DFT results

wurtzite ZnSe, phosphorus substituting for selenium (P_Se), +2% biaxial strain in the (0001) plane, 1/18 doping; GGA-PBE; cell parameter a 4.131 Å; unit-cell edge length c 6.543 Å; mean dopant-site bond length (CN = 4) 2.350 Å; volumetric strain based on volume per atom -0.341 %
GeSi3C3Sn (R3m), neutral H interstitial, 32-atom cell, from the pure elements; PET-OMat-S (machine-learned potential); ΔEf 0.8 eV
As1 Be1 Li1 (P4/nmm), neutral vacant arsenic site (Va_As), 48-atom supercell, referenced to the pure elements; DFT-LDA (remark: doubtful: it includes the strain energy of another functional's geometry); ΔEf 3.6 eV
(010) Al1 As3 Ga2 In3 P3 surface (Cm), 12.2 Å thick; HSE06@PBE; conduction band minimum below the vacuum level 3.8 eV
AlBN2 (P3m1), (11-20) surface, 5.7 Å film; DFT-LDA (remark: doubtful: it includes the strain energy of another functional's geometry); surface energy 1.0 J/m2
(10-10) Al5 Ga1 N6 surface (P31m), 14.1 Å thick; DFT-LDA; calculated band gap 3.1 eV
1T-PtSSe, iodine substituting for sulfur (I_S), 1 out of 9; optB88-vdW; mean density of states in a window of roughly ±0.4 eV centred on EF 0.236 states/eV per atom
Hf1 N3 Zr2 (P-3m1); GGA-PBEsol; cell parameter a 3.204 Å; unit-cell edge length c 7.863 Å; density 9.573 g cm⁻³; mean distance to the closest neighbouring atom 2.251 Å; smallest interatomic separation 2.237 Å
(11-20) Pb2 Se3 Sn1 surface (P-3m1), 8.6 Å thick; r²SCAN; mean distance to the closest neighbouring atom 2.808 Å; slab thickness d between the centres of the outermost atoms 6.624 Å; smallest interatomic separation 2.743 Å
AlB2N2P (Imm2), (100) surface, 6.7 Å film; PBE+D3 (remark: doubtful: it includes the strain energy of another functional's geometry); surface energy 0.9 J/m2
Ge1 Hf1 N8 Si4 (I-4); GFN1-xTB (tight binding); volume 11 Å^3/atom
(11-20) wurtzite InN surface, 3.5 Å thick; MACE-MPA-0 (machine-learned potential); surface energy 1.0 J/m2
Mg5ZnO6 (P31m); HSE06@PBE; calculated band gap 4.6 eV
(110) Cd1 O2 Pd1 surface (Pmna), 5.3 Å thick; HSEsol; conduction band minimum below the vacuum level 4.1 eV
Hf1 Se1 Te1 (P3m1), atomically thin sheet, 1L; r²SCAN; mean density of states in a window of roughly ±0.2 eV centred on EF 0.131 states/eV per atom
ordered Sn0.5Si0.5O2 (Cmmm), neutral vacant tin site (Va_Sn), 24 atoms/cell; DFT-LDA (remark: doubtful: the moment doesn't fit the electron count, so bands are partly filled on this k-mesh); M_tot per cell 0.903 μ_B; maximum site-projected spin moment 0.117 μ_B